DFT results

B2CoFe2Mn (Fmm2, no. 42)
functional: DFT-LDA
D_calc: 8.273 g/cm3
mean nearest-neighbour distance: 2.083 Å
cell length a: 4.043 Å
unit cell dimension b: 7.022 Å
lattice constant c: 6.991 Å
⟨d⟩ from the Mn site to its 15 NNs: 2.420 Å

GaN4Sc3 (R-3m, no. 166)
functional: DFT-LDA
electron effective mass: 0.33 m_0

Ba2ZrSnO6 (P4/mmm), -1% uniaxial strain along [001]
functional: GGA-PBEsol
strain energy Es: 1.320 meV atom⁻¹
σ (uniaxial, tension positive): -2.794 GPa

Fe2Ni3Pt3 (P-4m2, no. 115)
functional: GGA-PBE
density of states within about 0.2 eV of the Fermi energy: 0.860 states/eV per atom
spin polarization near the Fermi level: -58.56 %
maximum local spin moment: 3.095 μB

layered Li2MnO3 (C2/m)
functional: PW91
remark: not the ground state
magnetic moment per atom: 0.50 μB/atom

W4S7Se (P3m1), +2.4% biaxial strain in the (0001) plane
functional: PET-OMat-S+D3(BJ) (machine-learned potential)
volume: 18.6 Å³/atom

IrCu2Al (P4/mmm)
functional: GGA-PBE
density of states within about 0.2 eV of the Fermi energy: 0.545 states/eV per atom
Fermi velocity averaged over the Fermi surface: 4.265 10⁵ m/s

GaIn2N3 (P3m1, no. 156), (0001) plane strained biaxially by -4.5%
functional: PET-OMat-S (machine-learned potential)
strain energy Es: 52.79 meV atom⁻¹
average in-plane stress (tensile positive): -13.65 GPa

HfO8TiZr2 (I-42m, no. 121)
functional: r²SCAN
volume: 11.0 Å³/atom

B2CoFe (Pmn21, no. 31)
functional: GGA-PBEsol
volume: 7.7 Å³/atom

AsGa2Sb (P3m1, no. 156)
functional: HSE03
theoretical E_gap: 0.00 eV
expt.: GaAs0.5Sb0.5 (alloy, F-43m): band gap = 0.81 eV

AlGaN5Sc3 (R3m, no. 160), at the lattice parameters of Sc3InAlN5
functional: GGA-PBE
minimum optical phonon frequency ω_min at the Γ point (imaginary modes negative): 73.96 cm⁻¹